Computed values

According to PBEsol, As_{N} in beta-N4Si3 (N sublattice (6h), net defect charge +2, As off-site after relaxation, effectively an interstitial with an adjacent vacancy) has a d(As–Si) for the 3rd closest Si neighboring As or its starting site of 2.77 Å and a k_stretch(As–Si) for the 3rd closest Si to As among those adjacent to it or to its initial site of 3.9 eV/Å².

At the r2SCAN level, As on C's site in 4H-SiC in P63mc (4H polytype, hexagonal (h) C site, charge +1) shows a shortest As–Si distance around As (×3) of 2.19 Å, a harmonic arsenic–silicon stretch constant for the 3 closest silicon atoms of 15.6 eV/Å², a d(As–Si) for the 4th nearest Si atom of 2.20 Å and an As–Si stretching force constant for the 4th nearest Si atom of 14.6 eV/Å².